Within PBEsol ΔSCF on r2SCAN+rVV10 geometries, a surface Cu atom (bonded to 9 Cu, and to S of the adsorbate; 0.1 Å above the adsorbate-free surface's top heavy atom) beside intact adsorbed H2S on bare Cu(111) (coverage 1.14 per nm²) is found to have a Cu 2p3/2 BE (vs. EF, one-point calibration to experiment) of 932.79 eV and a Cu 2p3/2 CLS relative to the substrate component of -0.02 eV.